DFT results

r2SCAN meta-GGA gives hexagonal LaRhSn (P6̄2m, #189) a total magnetic moment per atom of 0.00 μB per atom.